Calculated properties

* trigonal La6Al3S14 in #143: r²SCAN states at the Fermi level per eV per atom of its element (La 5d) 0.042, states at the Fermi level per eV per atom of its element (La 4f) 0.043, states at the Fermi level per eV per atom of its element (Al 3p) 0.017, states at the Fermi level per eV per atom of its element (S 3p) 0.58
* rhombohedral LaNi3 in #166: r²SCAN states at the Fermi level per eV per atom of its element (La 5d) 0.39, states at the Fermi level per eV per atom of its element (La 4f) 0.044, states at the Fermi level per eV per atom of its element (Ni 3d) 0.99
* orthorhombic Sr2IrSi3 in #69: r²SCAN states at the Fermi level per eV per atom of its element (Sr 4d) 0.22, states at the Fermi level per eV per atom of its element (Ir 5d) 0.56, states at the Fermi level per eV per atom of its element (Si 3p) 0.34
* orthorhombic SrIrGa2 in #59: r²SCAN states at the Fermi level per eV per atom of its element (Sr 4d) 0.53, states at the Fermi level per eV per atom of its element (Ir 5d) 0.42, states at the Fermi level per eV per atom of its element (Ga 4s) 0.034, states at the Fermi level per eV per atom of its element (Ga 4p) 0.38
* tetragonal LaCu2SbAs in #129: r²SCAN states at the Fermi level per eV per atom of its element (As 4p) 0.35
* orthorhombic La3Cu9Ga2 in #71: r²SCAN states at the Fermi level per eV per atom of its element (La 5d) 0.85, states at the Fermi level per eV per atom of its element (La 4f) 0.11, states at the Fermi level per eV per atom of its element (Cu 3d) 0.092, states at the Fermi level per eV per atom of its element (Ga 4s) 0.044, states at the Fermi level per eV per atom of its element (Ga 4p) 0.68
* cubic HfPdAgAl in #216: r²SCAN states at the Fermi level per eV per atom of its element (Hf 5d) 0.75, states at the Fermi level per eV per atom of its element (Pd 4d) 0.19, states at the Fermi level per eV per atom of its element (Ag 4d) 0.084, states at the Fermi level per eV per atom of its element (Al 3p) 0.27
* Ag7Ga5 in C2/m: r²SCAN states at the Fermi level per eV per atom of its element (Ag 4d) 0.052, states at the Fermi level per eV per atom of its element (Ga 4s) 0.12, states at the Fermi level per eV per atom of its element (Ga 4p) 0.35